First-principles data

Sr2LuPO6 (Fm-3m) was studied in HSE06, where its calculated band gap equals 6.71 eV. cubic spinel CdV2O4 was studied in TASK (remark: not the ground state), where its net moment equals 0.57 μB per atom.